Simulation summary

[r2SCAN shifted to the HSE06 gap] BaAgF4 (#140): refractive index extrapolated to infinite wavelength = 1.60, electronic dielectric constant = 2.55, n at 589 nm = 1.63, optical anisotropy Δn in the long-wavelength limit = 0.060, birefringence (λ = 589 nm) = 0.078, V-number = 21
[r2SCAN+rVV10] C16H20O3S (#9): energy offset between the first and second valence bands = 0.00 eV
[r2SCAN] Au2RhIn (#123): Au 5d partial density of states at the Fermi level per eV per Au atom = 0.044, Rh 4d partial density of states at the Fermi level per eV per Rh atom = 0.39, In 5s partial density of states at the Fermi level per eV per In atom = 0.078, In 5p partial density of states at the Fermi level per eV per In atom = 0.17
[r2SCAN] TlAg2IF2 (#11): nearest-neighbour bond length d(Ag–F) = 2.38 Å, nearest-neighbour bond length d(Tl–F) = 2.43 Å, nearest-neighbour bond length d(Ag–I) = 2.89 Å
[r2SCAN + spin-orbit coupling] MgPtF6 (#12): r2SCAN band gap with spin-orbit coupling = 2.85 eV
[r2SCAN] Sc3Hf4 (P63/m): wavelength of the reflectance dip = 670 nm, reflectivity at the dip = 50 %
[r2SCAN shifted to the HSE06 gap] Mg5CrSe6 (#12): computed onset–gap separation (E_onset − E_gap) = 0.09 eV, energy at which direct absorption first reaches 10 per micrometre = 3.76 eV, 589 nm absorption coefficient due to k-conserving transitions = 0.40 per μm, η_max of an ideal 0.5 μm thick solar cell (direct transitions only) = 12.2 %
[HSE06] GeVF5 (C2/c): maximum absolute local magnetic moment on V (atomic-sphere integration) = 1.52 μB
[r2SCAN] ZrCuAl (#74): unscreened Drude plasma energy = 3.79 eV, minimum Drude plasma frequency over polarization directions = 3.44 eV, lowest bulk plasmon energy = 16.20 eV, localised surface plasmon Q factor (−ε_1/ε_2) for 633 nm light = 0.24, solar-weighted absorptance of an optically thick sample = 41 %, daylight transmission at 10 nm thickness = 30 %
[GW (G0W0 from r2SCAN)] CdIn2SiAs4 (#121): computed E_g = 1.00 eV
[r2SCAN] ordered In0.6Ga0.4 (#15): ρλ along the worst axis = 14.5 ×10⁻¹⁶ Ω m²
[HSE06] Rb3Sc2TiSe6 (C2/m): computed E_g (direct) = 2.11 eV
[r2SCAN] RhAl7 (#225) (remark: metallic, and in good metals electrons carry most of the heat): Pugh's ratio B/G = 2.68, longitudinal sound velocity v_L = 6.69 km s⁻¹, transverse acoustic velocity = 3.34 km s⁻¹, v_m = 3.75 km s⁻¹, characteristic Debye temperature Θ = 452 K, minimum lattice thermal conductivity κ_min = 1.2 W m⁻¹ K⁻¹
[r2SCAN] PdPt7Cu4 (#164): magnetization M = 0.05 Bohr magnetons per atom
[r2SCAN] Y8CoAu2 (C2/m): B_0 = 56 GPa
[r2SCAN+rVV10] Na2CeCl6 (#148): energy offset between the first and second valence bands = 0.00 eV
[r2SCAN] Y3Ni3Al (#63): nearest-neighbour bond length d(Ni–Al) = 2.47 Å, minimum Ni–Ni interatomic distance = 2.47 Å, nearest-neighbour bond length d(Y–Ni) = 2.84 Å
[r2SCAN+rVV10] ordered K0.75Na0.25Br (#65): ΔE_f = -1.92 eV per atom
[r2SCAN] ZrPt2Cu (#59): average volume per atom = 15.7 Å3/atom
[r2SCAN+rVV10] rock-salt tin monotelluride (#225): optical absorption per unit volume of a small spherical particle in water between 400 and 700 nm = 7.8 μm²/μm³, optical absorption per unit volume of a small spherical particle in water between 700 and 1350 nm = 1.6 μm²/μm³
[r2SCAN] Hf2Mn3Ge (#194): ΔE_f = -0.36 eV per atom
[r2SCAN] Ni3Zn2Ga (P-3m1): Ni 3d partial density of states at the Fermi level per eV per Ni atom = 0.72, Zn 3d partial density of states at the Fermi level per eV per Zn atom = 0.012, Ga 4s partial density of states at the Fermi level per eV per Ga atom = 0.054, Ga 4p partial density of states at the Fermi level per eV per Ga atom = 0.43
[r2SCAN] SrMg4Ge3 (#123): average volume per atom = 22.6 Å3/atom
[r2SCAN+rVV10] Y6As2Te3Se (C2/m): perceptual lightness L* = 53, CIELAB a* = 0.00, CIELAB b* = -4, colour coordinate C* (CIELAB) = 4